First-principles data

Task: estimate the PBEsol result for AgBrF3Na3 (Pm-3m).
Answer: mean electron effective mass 0.45 m_e

Q: What does mBJ give for ordered CdS0.25Se0.5Te0.25 (P3m1)?
A: The mean electron effective mass is 0.19 m_e.

Task: estimate the HLE17 result for AsB5Bi2P2 (C2) (remark: doubtful).
Answer: mean electron effective mass 0.32 m_e

Q: What does r2SCAN+D3(BJ) give for ordered BiSeBr0.75Cl0.25 (Cm)?
A: The mean electron effective mass is 0.35 m_e.

Task: estimate the TASK result for SrCuP (F-43m).
Answer: mean electron effective mass 0.15 m_e

Q: What does r2SCAN give for calcium cadmium zinc telluride (CaCd2ZnTe4) (R3m)?
A: The mean electron effective mass is 0.13 m_e.

Q: What does mTASK give for lutetium rhodium hydride (LuRhH6) (R-3m)?
A: The mean electron effective mass is 0.52 m_e.

Q: What does TASK give for BaMg3O4 (Pm-3m)?
A: The mean electron effective mass is 0.35 m_e.